Computed values

Crystal; Space group; System; Theory; Remark; Lowest resonant phonon-scattering frequency (sharp or broad, from the scattering phase shifts) [THz]
diamond (C); -; F_i center, charge state -1; HSE06 (partly with r2SCAN force constants) + T-matrix; "not checked against measurements; from a small supercell, whose images affect the defect strongly; rough, as an atom is too loosely held to be harmonic"; 2.4
Si-I; -; Br_Si center, charge state +1; HSE06 (partly with r2SCAN force constants) + T-matrix; "not checked against measurements; rough, as its electronic state depends on the k-points"; 2.0
BN; F-43m; P_i center, charge state +3; PBEsol (partly with r2SCAN force constants) + T-matrix; "not checked against measurements; the defect's scattering is probably a little low; a charged defect's resonance can depend on the cell's size; from a small supercell, whose images affect the defect strongly"; 9.2
wurtzite GaN; P6_3mc; Be_Ga center, charge state -1; r2SCAN + T-matrix; "not checked against measurements; the defect's scattering is probably a little low; a charged defect's resonance can depend on the cell's size"; 7.8
corundum-type Ga2O3; -; N_O center, +5 charge state, N relaxes to an interstitial-like position next to the vacated site; r2SCAN + T-matrix; "not checked against measurements; the defect's scattering is probably a little low; a charged defect's resonance can depend on the cell's size"; 2.8
zinc-blende Ge0.5Si0.5; -; Rh_Si center, ordered host, defect in charge state 0, spin 2S = 1; PBEsol (partly with r2SCAN force constants) + T-matrix; "not checked against measurements; leaves out scattering by the defect's spin or reorientation; rough, as its electronic state depends on the k-points; the real, disordered material conducts heat much less well"; 1.4